DFT results

Q: What does rev-vdW-DF2 give for an adlayer of atomic H on Ru(10-11) (0.93 nm² cell)?
A: The integral formation energy per adsorbate at 17.3 nm⁻², referred to gaseous H2 is -0.50 eV, the integral formation energy per adsorbate at 22.7 nm⁻², referred to gaseous H2 is -0.42 eV and the integral formation energy per adsorbate at 23.8 nm⁻², referred to gaseous H2 is -0.40 eV.

Task: estimate the rev-vdW-DF2 result for F adlayer on the Si-terminated TaSi2(10-12) surface (A = 1.53 nm²) (remark: not checked against measurements; the surface itself rearranges; may be far too high, as forms that rebuild the surface were set aside).
Answer: integral formation energy per adsorbate at 15.7 nm⁻², referred to gaseous F2 -3.84 eV and integral formation energy per adsorbate at 19.6 nm⁻², referred to gaseous F2 -3.80 eV

Task: estimate the r²SCAN+rVV10//rev-vdW-DF2 result for an adlayer of EtCp on Al-terminated RuAl(100) (A = 1.61 nm²) (remark: not checked against measurements).
Answer: average formation energy per adsorbate at a coverage of 5.6 nm⁻², relative to gas-phase CH4 and H2 7.81 eV

Task: estimate the optB88-vdW//rev-vdW-DF2 result for a layer of adsorbed CH on silicon-terminated NiSi2 (111) (A = 1.15 nm²) (remark: not checked against measurements; the surface itself rearranges; may be far too high, as forms that rebuild the surface were set aside).
Answer: average formation energy per adsorbate at a coverage of 7.8 nm⁻², relative to gas-phase CH4 and H2 1.58 eV

Q: What does r²SCAN+rVV10//rev-vdW-DF2 give for Si-terminated IrSi(011) bearing a NH2 adlayer (axes b < a < c) (A = 1.57 nm²) (remark: not checked against measurements)?
A: The average formation energy per adsorbate at a coverage of 0.6 nm⁻², relative to gas-phase NH3 and H2 is -1.07 eV, the average formation energy per adsorbate at a coverage of 2.5 nm⁻², relative to gas-phase NH3 and H2 is -1.04 eV and the average formation energy per adsorbate at a coverage of 5.1 nm⁻², relative to gas-phase NH3 and H2 is -1.01 eV.

Q: What does optB88-vdW//rev-vdW-DF2 give for atomic Cl adlayer on Co(0001) (A = 0.85 nm²) (remark: not checked against measurements)?
A: The integral formation energy per adsorbate at 1.2 nm⁻², referred to gaseous Cl2 is -2.37 eV, the integral formation energy per adsorbate at 2.4 nm⁻², referred to gaseous Cl2 is -2.36 eV, the integral formation energy per adsorbate at 4.7 nm⁻², referred to gaseous Cl2 is -2.35 eV, the integral formation energy per adsorbate at 5.9 nm⁻², referred to gaseous Cl2 is -2.32 eV, the integral formation energy per adsorbate at 7.1 nm⁻², referred to gaseous Cl2 is -2.27 eV and the integral formation energy per adsorbate at 8.2 nm⁻², referred to gaseous Cl2 is -2.20 eV.

Task: estimate the optB88-vdW//rev-vdW-DF2 result for an adlayer of NH on Ir(211) (1.09 nm² cell).
Answer: average formation energy per adsorbate at a coverage of 0.9 nm⁻², relative to gas-phase NH3 and H2 -0.43 eV, average formation energy per adsorbate at a coverage of 3.7 nm⁻², relative to gas-phase NH3 and H2 -0.19 eV, average formation energy per adsorbate at a coverage of 5.5 nm⁻², relative to gas-phase NH3 and H2 0.01 eV, average formation energy per adsorbate at a coverage of 7.3 nm⁻², relative to gas-phase NH3 and H2 0.17 eV, average formation energy per adsorbate at a coverage of 9.1 nm⁻², relative to gas-phase NH3 and H2 0.30 eV and average formation energy per adsorbate at a coverage of 11.0 nm⁻², relative to gas-phase NH3 and H2 0.39 eV

Q: What does rev-vdW-DF2 give for I adlayer on the Si-terminated Mo3Si(110) surface (A = 1.35 nm²) (remark: not checked against measurements)?
A: The integral formation energy per adsorbate at 7.4 nm⁻², referred to gaseous I2 is -1.28 eV.

Task: estimate the r²SCAN+rVV10//rev-vdW-DF2 result for an adlayer of SiH3 on Si-terminated tetragonal MoSi2(112) (1.24 nm² cell) (remark: not checked against measurements).
Answer: average formation energy per adsorbate at a coverage of 0.8 nm⁻², relative to gas-phase SiH4 and H2 -0.85 eV, average formation energy per adsorbate at a coverage of 2.4 nm⁻², relative to gas-phase SiH4 and H2 -0.77 eV, average formation energy per adsorbate at a coverage of 3.2 nm⁻², relative to gas-phase SiH4 and H2 -0.74 eV, average formation energy per adsorbate at a coverage of 4.8 nm⁻², relative to gas-phase SiH4 and H2 -0.70 eV, average formation energy per adsorbate at a coverage of 5.6 nm⁻², relative to gas-phase SiH4 and H2 -0.62 eV and average formation energy per adsorbate at a coverage of 6.5 nm⁻², relative to gas-phase SiH4 and H2 -0.55 eV

Task: estimate the r²SCAN+rVV10//rev-vdW-DF2 result for atomic Cl adlayer on Co/Si-terminated CoSi2(110) (A = 1.21 nm²) (remark: not checked against measurements).
Answer: integral formation energy per adsorbate at 10.7 nm⁻², referred to gaseous Cl2 -1.92 eV and integral formation energy per adsorbate at 13.2 nm⁻², referred to gaseous Cl2 -1.48 eV

Q: What does rev-vdW-DF2 give for an adlayer of NbCp on Si-terminated NbSi2(10-12) (A = 1.53 nm²) (remark: not checked against measurements)?
A: The average formation energy per adsorbate at a coverage of 0.7 nm⁻², relative to bulk Nb and gas-phase CH4 and H2 is 3.27 eV and the average formation energy per adsorbate at a coverage of 1.3 nm⁻², relative to bulk Nb and gas-phase CH4 and H2 is 3.34 eV.

Q: What does RPBE//rev-vdW-DF2 give for an adlayer of atomic Ni on Ni-terminated δ-Ni2Si(100) (axes b < a < c) (A = 1.05 nm²) (remark: not checked against measurements; lies above a mixture of thinner and denser layers in rev-vdW-DF2; the program warned about an electronic state)?
A: The mean energy of formation per adsorbate from Ni(s) at 15.3 per nm² is 0.22 eV.

Task: estimate the r²SCAN+rVV10//rev-vdW-DF2 result for atomic B adlayer on Ni(111) (A = 0.85 nm²) (remark: not checked against measurements; the surface itself rearranges).
Answer: average formation energy per adsorbate at a coverage of 7.1 nm⁻², relative to gas-phase BH3 and H2 -1.24 eV

Q: What does optB88-vdW//rev-vdW-DF2 give for O/C54-TiSi2(111) adlayer system with atomic O on the Si termination (A = 1.36 nm²) (remark: not checked against measurements; the surface itself rearranges; may be far too high, as forms that rebuild the surface were set aside)?
A: The integral formation energy per adsorbate at 17.6 nm⁻², referred to gaseous O2 is -4.04 eV.

Task: estimate the r²SCAN+rVV10//rev-vdW-DF2 result for an adlayer of MeCp on Sc/Si-terminated ScSi(010) (axes c < a < b) (A = 1.6 nm²) (remark: not checked against measurements).
Answer: average formation energy per adsorbate at a coverage of 0.6 nm⁻², relative to gas-phase CH4 and H2 5.02 eV, average formation energy per adsorbate at a coverage of 1.3 nm⁻², relative to gas-phase CH4 and H2 5.00 eV, average formation energy per adsorbate at a coverage of 1.9 nm⁻², relative to gas-phase CH4 and H2 5.05 eV, average formation energy per adsorbate at a coverage of 2.5 nm⁻², relative to gas-phase CH4 and H2 5.13 eV, average formation energy per adsorbate at a coverage of 3.1 nm⁻², relative to gas-phase CH4 and H2 5.46 eV and average formation energy per adsorbate at a coverage of 4.4 nm⁻², relative to gas-phase CH4 and H2 6.03 eV

Q: What does rev-vdW-DF2 give for atomic Br adlayer on Mo(321) (A = 1.11 nm²)?
A: The integral formation energy per adsorbate at 0.9 nm⁻², referred to gaseous Br2 is -3.00 eV, the integral formation energy per adsorbate at 2.7 nm⁻², referred to gaseous Br2 is -3.05 eV, the integral formation energy per adsorbate at 4.5 nm⁻², referred to gaseous Br2 is -2.90 eV, the integral formation energy per adsorbate at 5.4 nm⁻², referred to gaseous Br2 is -2.86 eV, the integral formation energy per adsorbate at 6.3 nm⁻², referred to gaseous Br2 is -2.76 eV and the integral formation energy per adsorbate at 7.2 nm⁻², referred to gaseous Br2 is -2.67 eV.